NPt₂Zr₄ (#227) was studied in r2SCAN, where its B0 equals 183 GPa.